According to r²SCAN+D3(BJ), Nb$_3$VO$_{10}$ (Pm) has an average V nearest-neighbor distance of 1.646 Å and an average Nb nearest-neighbor distance of 1.734 Å.